DFT results

Within ωB97M-V//r²SCAN+rVV10, the reaction Cu* + N2H4(g) → Cu(N2H4)* at a top Cu atom (originally bonded to 3 Cl) on CuCl(110) (1.60 nm² cell) (remark: not checked against measurements; the whole slab distorted, so it may not be the real surface) is found to have an energy change on ligand uptake of -0.85 eV.
The reaction Al* + F* + Hacnac(g) → Al(acnac)* + HF(g) (acnac = 4-iminopent-2-en-2-olate) at a top Al atom (originally bonded to 6 F) on sixfold-coordinated site on the α-AlF3 (01-12) surface (in-plane supercell area: 1.92 nm2) was studied in ωB97M-V//r²SCAN+rVV10 (remark: not checked against measurements), where its energy change on ligand uptake equals -1.10 eV.
The reaction Sc* + F* + HI(g) → ScI* + HF(g) at a top Sc atom (originally bonded to 6 F) on ScF3(100) at its sixfold site (1.62 nm² cell) was studied in ωB97M-V//r²SCAN+rVV10 (remark: not checked against measurements), where its energy change on ligand uptake equals -0.05 eV.
The reaction Ti(tfac)* + Htfac(g) → Ti(tfac)2* + H* (on O) (tfac = trifluoroacetylacetonate) at a top Ti atom (originally bonded to 5 O) on adsorbate-free anatase TiO2(101) (in-plane supercell area: 1.55 nm2) was studied in HSE06-D3(BJ)//r²SCAN+rVV10 (remark: not checked against measurements; a state may be metastable; the last uptake includes an O atom's return to its site), where its energy change on ligand uptake equals -1.01 eV.
The reaction NiH* + F* + H2(g) → NiH2* + HF(g) at a top Ni atom (originally bonded to 5 F) on NiF2(110) (in-plane supercell area: 1.20 nm2) was studied in r²SCAN+rVV10 (remark: not checked against measurements), where its energy change on ligand uptake equals 1.36 eV.
Within rev-vdW-DF2//r²SCAN+rVV10, the reaction Zr* + F* + H2(g) → ZrH* + HF(g) at a top Zr atom (originally bonded to 6 F) on β-phase ZrF4(-111) (in-plane supercell area: 1.80 nm2) (remark: not checked against measurements) is found to have an energy change on ligand uptake of 2.23 eV.
The reaction YCl3* + N2H4(g) → YCl3(N2H4)* at a top Y atom (originally bonded to 5 O) on Y2O3 (bixbyite), (111) surface, no adsorbates (in-plane supercell area: 1.94 nm2) was studied in HSE06-D3(BJ)//r²SCAN+rVV10 (remark: not checked against measurements; a state may be metastable), where its energy change on ligand uptake equals -0.59 eV.
The reaction Zr(CH3CN)* + CH3CN(g) → Zr(CH3CN)2* at a top Zr atom (originally bonded to 6 F; already out on the surface, 6.4 Å from its lattice site) on fluorinated monoclinic ZrO2(-111), with 18.0 F per nm² (in a rebuilt form of the surface, 1.33 nm² cell) was studied in RPBE//r²SCAN+rVV10 (remark: not checked against measurements; a state may be metastable; includes a rearrangement of the surface; the surface has many rebuilt forms, and lower ones may exist; the surface is metastable, as it has a lower form), where its energy change on ligand uptake equals -0.26 eV.